Calculated properties

With r²SCAN+rVV10, we obtain for La$_{5}$Sn$_{2}$OSe (space group P4/mmm, No. 123) a density of states at the Fermi energy including spin-orbit interaction of 0.60 per eV per atom.
Calculations on Li4Pt3Si (space group R32) with r²SCAN yield a density of states at the Fermi energy including spin-orbit interaction of 0.25 per eV per atom and an E$_{coh}$ (SOC) of 4.03 eV/atom.
Calculations on PtAu$_{2}$Zn (space group P4mm, No. 99) with r²SCAN yield a density of states at the Fermi energy including spin-orbit interaction of 0.29 per eV per atom.
Calculations on NiCu$_{8}$Au$_{2}$ (space group C2/m, No. 12) with r²SCAN yield a density of states at the Fermi energy including spin-orbit interaction of 0.35 per eV per atom.